Calculated properties

| compound | space group | case | functional | remark | result |
|---|---|---|---|---|---|
| orthorhombic TiSi₂ (titanium disilicide) | Cmcm, orthorhombic | Cd-on-Si substitution (Cd_Si), most favorable crystallographically distinct site | PBEsol on r2SCAN geometries | not checked against measurements | solution energy (against bulk Cd and bulk Si) 1.37 eV |
| amorphous HfO2 with 6.7 OH per nm² | - | surface Hf atom (bonded to 6 O and H, and to Si of the adsorbate; 1.6 Å below the adsorbate-free surface's top heavy atom) beside intact adsorbed SiH2, coverage 0.84 per nm² | r2SCAN ΔSCF on r2SCAN+rVV10 geometries | its lab check passed, but had no case like this; one small patch, and a learned potential made the glass; its calibration, in a metal, may not carry over; at best metastable, as a reacted form is lower; a bond of the surface opens; less sure for a transition metal in a compound | core-level Hf 4f7/2 binding energy (from the vacuum level of the adsorbate-free surface, calibrated to one measured line) 20.07 eV |
| amorphous InGaZnO4 with 6.9 OH per nm² | - | band of the O-H stretch of hydrogen-bonded OH bonded to Ga and In (one mode per cell) at the reacting site after the step O-AlCl2* + H2O → O-AlCl(OH)* + HCl (earlier: AlCl3 monomer binds at O-H and loses Cl as HCl), 1.2 nm² cell | r2SCAN+rVV10 | one small patch, and a learned potential made the glass; the product may have lower forms | mean length of the stretching bonds 0.989 Å; hydrogen-bond length from H to O 1.70 Å |
| amorphous gallium zinc oxide with an atomic Ga:Zn ratio of 5:1 | - | Ga atom (bonded to 4 O; 3.74 Å from the defect) at an O vacancy holding one H (charge +1; as H on metal; the missing O was bonded to 3 Ga; nearest metals Ga at 1.9 Å, Ga at 2.0 Å, Ga at 2.3 Å, Ga at 3.4 Å and Ga at 3.4 Å) | HSE06 on r2SCAN geometries | such values missed their lab check; a learned potential made the glass | quadrupole coupling C_Q of ⁷¹Ga 12.5 MHz |
| wurtzite ZnO | P63mc | In on Zn's site next to N on O's site, charge +1, spin 1/2, about C1 symmetry, nucleus: Zn with 3 O at 1.95 to 1.99 Å and 1 N at 1.99 Å, 1.99 Å from the atom with the most spin | PBEsol on HSE06 geometries | the isotropic part lacks core polarization | isotropic ⁶⁷Zn hyperfine coupling a -9.09 MHz; axial ⁶⁷Zn hyperfine coupling b (A∥ = a + 2b) 4.00 MHz |
| gaseous In(acac) | - | name: (acetylacetonato)indium | binary-encounter-Bethe (BEB) theory on G0W0 levels//ωB97X-D3(BJ) | this method missed its lab check | peak total electron-impact ionization cross section 20.4 Å² |
| monoclinic zirconium(IV) oxide | P2₁/c, monoclinic | Nb-Sc pair (Nb_Zr–Sc_Zr), charge +1, spin 1/2, about C1 symmetry, nucleus: Nb with 7 O at 1.87 to 2.32 Å, part of the defect, 4.27 Å from the atom with the most spin | HSE06 | not checked against measurements; a lower, rearranged state exists | quadrupole coupling eQVzz/h of ⁹³Nb -60.8 MHz; field-gradient asymmetry η 0.22 |
| cubic Mo₃Al | Pm-3n, cubic | Pt-on-Mo substitution (Pt_Mo), element-rich limits at μi = μi(pure element) or where a vacancy formation energy reaches zero, other compounds neglected | PBEsol on r2SCAN geometries | not checked against measurements | solution energy (Mo-rich, Pt from bulk Pt) 0.34 eV; solution energy (Al-rich, Pt from bulk Pt) 0.02 eV |
| amorphous In-Ga-Zn oxide (In:Ga:Zn = 2:3:1) | - | O atom (bonded to 1 Ga and 2 Zn at 1.79 to 1.97 Å), defect-free, quenched sample 4 | r2SCAN | such values missed their lab check; a learned potential made the glass | quadrupole coupling C_Q of ¹⁷O 5.50 MHz; field-gradient asymmetry η 0.61 |
| cubic TiN (titanium(III) nitride) | Fm-3m, cubic | vacancy-assisted Cd migration, substitutional on the N site, paired with V_N | RPBE on r2SCAN geometries | not checked against measurements; activation energies built on it missed their lab check | migration barrier (in all three dimensions) 2.96 eV; top of the highest hop in which the guest moves (above the lowest guest-vacancy pair) 1.57 eV |
| tetragonal NbAl₃ (niobium trialuminide) | I4/mmm, tetragonal | Mn-on-Nb substitution (Mn_Nb), element-rich limits at μi = μi(pure element) or where a vacancy formation energy reaches zero, other compounds neglected | RPBE on r2SCAN geometries | not checked against measurements | solution energy (Nb-rich, Mn from bulk Mn) 1.12 eV; solution energy (Al-rich, Mn from bulk Mn) -0.55 eV |
| one oxygen atom introduced into the amorphous Cu₅₀Ta₅₀ structure | - | in one cell, at the highest saddle of the easiest endless path, with nearby atoms Ta 1.98, Cu 2.02, Ta 2.06, Ta 2.18, Ta 2.46 Å away, without zero-point energy | RPBE on rescaled r2SCAN geometries | not checked against measurements; the glass itself settled at a site, which makes this unsure; a most stable site has a host atom moved to another place, and a lower one may have been missed; for H in metallic glasses such barriers are mostly above the measured ones; a learned potential made the glass | activation energy of diffusion 2.02 eV |
| Hf₀.₅Zr₀.₅O₂ (orthorhombic, (100) orientation) on SiO₂ (amorphous) | - | Si atom (bonded to 3 O at 1.61 to 1.62 Å and 1 Si at 2.33 Å; 1.2 Å from the defect's centre; 5.7 Å into the amorphous SiO2 from the interface) at an O vacancy (charge 0; 5.8 Å into the amorphous SiO2 from the interface) in a stack | r2SCAN ΔSCF on HSE06 geometries | atoms' shifts narrowly missed their lab check; one small model of the interface; the alloy is an ordered stand-in; the frozen core made Si's shifts 12% too large in test molecules | core-level Si 2p binding-energy shift (relative to the mean line inside the amorphous SiO2 without the defect) -0.89 eV |
| β-Si3N4(0001) with 6.0 NH2 and 6.0 NH per nm² | - | band of the antisymmetric Si-N stretch of N bonded to two C and Si (mixed with the symmetric N-C stretch of CH3 bonded to N; one mode per cell) at the reacting site after the step N-H* + SiMe2(NMe2)2 → N-SiMe(NMe2)2* + CH4, 1.5 nm² cell | PBEsol | the product may have lower forms | mean length of the stretching bonds 1.744 Å |
| diamond cubic Si | Fd-3m | Sb on Si's site next to interstitial Si, net spin 1 μB at charge +2 and 0 μB at charge +1 | DD-r2SCAN | it has rearranged away from the named sites; the pair isn't bound at some charges; such values missed their lab check | vertical emission energy if radiative (electron capture at charge +2) 0.72 eV; vertical photoionization energy (electron release from charge +1) 1.07 eV; vertical emission energy if radiative (hole capture at charge +1) 0.08 eV; vertical photoionization energy (hole release from charge +2) 0.43 eV |
| amorphous In-Ga-Zn-O (In:Ga:Zn = 1:1:2) | - | O atom (bonded to 1 Ga and 2 Zn; 3.03 Å from the defect) at an O vacancy holding one H (charge +1; as H on metal; the missing O was bonded to 1 In, 1 Ga and 2 Zn; nearest metals Ga at 1.8 Å, Zn at 2.2 Å, In at 2.5 Å, Zn at 2.9 Å and Ga at 3.2 Å) | HSE06 on r2SCAN geometries | such values missed their lab check; a learned potential made the glass | quadrupole coupling C_Q of ¹⁷O 4.60 MHz |